MnPdTe4 (C2/m), (100) surface
functional: BEEF-vdW, on RPBE's structures
BEEF-vdW adsorption energy of OOH: 4.59 eV

monoclinic Sr2AlO3Br (P21/c)
functional: r2SCAN meta-GGA
ρ: 4.01 g/cc
E_hull (compound itself excluded from the hull): 46 meV atom⁻¹
atomisation energy per atom: 5.46 eV/atom

orthorhombic Li2HfO3 (Cmmm)
functional: r2SCAN meta-GGA
average volume per atom: 10.6 Å^3/atom

tetragonal Cu15Al4Ge (P4/mmm)
functional: r2SCAN meta-GGA
formation energy: -0.14 eV/atom

tetragonal MgAl2Te4 (I-4)
functional: an optimally tuned hybrid with spin-orbit coupling
computed VBM–CBM gap: 3.19 eV

inverse spinel Zn2SnO4 (Imma)
functional: PBE0
PBE0 band gap: 3.53 eV

monoclinic ordered Sr0.2Ca0.8O (C2/m)
functional: r2SCAN+rVV10
formation energy: -3.21 eV/atom

TbBi2O4Br (P4/mmm)
functional: r2SCAN meta-GGA
remark: 4f moments left out
magnetic moment per atom: 0.00 Bohr magnetons per atom

orthorhombic La8Ir24AuGa15 (Cmm2), (0 2 1) face
functional: r2SCAN meta-GGA
surface energy: 1.70 J m-2

tetragonal LaPd2O4 (I41/a), (2 1 1) face
functional: r2SCAN meta-GGA
remark: on (211), next to O and Pd
r2SCAN H2* dissociation barrier: 0.19 eV
r²SCAN co-adsorption energy of adjacent H2 fragments: -1.47 eV
r2SCAN TS energy for H2 dissociation relative to the gas-phase molecule and clean surface: -0.53 eV

tetragonal Ni34Mn3O40 (I4/mmm)
functional: r2SCAN+U
average volume per atom: 9.4 Å^3/atom

monoclinic RbBiSiS4 (P21/c)
functional: HSE06 hybrid DFT
computed smallest direct gap: 2.95 eV